Compound; System; Theory; Remark; Result
clean α-Al2O3(0001) slab; "Si atom (in SiH2; bonded to 2 H, and to 3 O of the surface) of reacted SiH2Cl2 (split into SiH2 (on O) and 2 × Cl (on Al)), coverage 0.73 per nm²"; HSE06 ΔSCF on r2SCAN+rVV10 geometries; "not checked against measurements; other products may be lower"; Si 2p3/2 binding energy minus that of Si coordinated by 2 H and 2 Cl in gas-phase SiH2Cl2 -2.27 eV
a-SiO2 (4.1 OH/nm²); "Si atom (in a molecule with no bond to the surface; bonded to 3 O and C) of intact adsorbed SiPh(OMe)3, coverage 0.69 per nm²"; r2SCAN ΔSCF on r2SCAN+rVV10 geometries; "not checked against measurements; one small patch, and a learned potential made the glass; the surface is metastable, as it has a lower form"; "core-level Si 2p3/2 binding-energy shift (relative to Si bonded to 3 O and C in gaseous SiPh(OMe)3) 0.40 eV; initial-state part of the Si 2p3/2 shift (relative to Si bonded to 3 O and C in gaseous SiPh(OMe)3) 1.03 eV; final-state (screening) part of the Si 2p3/2 shift (relative to Si bonded to 3 O and C in gaseous SiPh(OMe)3) -0.63 eV"
uncovered (111) face of copper; "Si atom (bonded to 3 H, and to 2 Cu of the surface; one of 2 alike) of intact adsorbed Si3H8, coverage 1.14 per nm²"; PBEsol ΔSCF on r2SCAN+rVV10 geometries; "not checked against measurements; partly dissociated, with a bond stretched by over 18%"; Si 2p3/2 binding energy shift with respect to Si bound to 3 H and another Si in gaseous Si3H8 (adsorbate-free surface's work function added) -1.70 eV
clean m-HfO2(-111); "Si atom (in C6H16NSi; bonded to 2 H and N, and to O of the surface) of reacted SiH3(NiPr2) (split into C6H16NSi (on O) and H (on Hf)), coverage 0.76 per nm²"; HSE06 ΔSCF on r2SCAN+rVV10 geometries; "not checked against measurements; other products may be lower"; chemical shift of the silicon 2p3/2 binding energy relative to silicon bound to 3 H and N in SiH3(NiPr2) vapour 0.26 eV
Si(100)-(2×1) with two H atoms per dimer, one at each end; "Si atom (in Cl5Si2; bonded to 2 Cl and Si, and to Si of the surface) of the adsorbed product of the step Si-H* + Si2Cl6 → Si-Si(SiCl3)Cl2* + HCl (SiCl3 = trichlorosilyl), coverage 0.85 per nm²"; r2SCAN ΔSCF on r2SCAN+rVV10 geometries; "not checked against measurements; the product may have lower forms"; "chemical shift ΔE_b of the silicon 2p3/2 binding energy relative to silicon bonded to 3 chlorine atoms and to silicon in Si2Cl6 vapour -2.89 eV; initial-state contribution to the Si 2p3/2 core-level shift relative to Si bonded to 3 Cl and Si in gas-phase Si2Cl6 -1.04 eV; relaxation contribution to the Si 2p3/2 chemical shift, referenced to silicon bonded to 3 Cl and one Si in the free Si2Cl6 molecule -1.85 eV"
Mo(110)-(2×1) with 0.5 ML of O in threefold hollow sites; "Si atom (bonded to 3 H and N; Si-N 1.73 Å; one of 2 alike) of intact adsorbed trisilylamine, coverage 0.89 per nm²"; RPBE ΔSCF on r2SCAN+rVV10 geometries; "not checked against measurements; at best metastable, as a reacted form is lower"; Si 2p3/2 CLS (reference: Si bonded to 3 H and N in SiH3(NSi2H6) gas, WF of the adsorbate-free surface added) -1.15 eV
bare β-Si3N4(0001); "Si atom (in C3H9Si; bonded to 3 C, and to N of the surface) of the adsorbed product of the step SiMe3(NMe2) → SiMe3* + NMe2*, coverage 0.67 per nm²"; PBEsol ΔSCF on r2SCAN+rVV10 geometries; "not checked against measurements; the surface is metastable, as it has a lower form; the product may have lower forms"; Si 2p3/2 core-electron binding energy shift (ΔCEBE) from Si attached to N and 3 C in an isolated Me3SiNMe2 molecule 0.76 eV
bare RuAl(110); Si atom (bonded to 4 C) of intact adsorbed SiMe4, coverage 1.00 per nm²; PBEsol ΔSCF on r2SCAN+rVV10 geometries; "not checked against measurements; the hole is probably overscreened in this small cell"; core-level Si 2p3/2 binding-energy shift (relative to Si bonded to 4 C in gaseous SiMe4, after adding the adsorbate-free surface's work function) -0.65 eV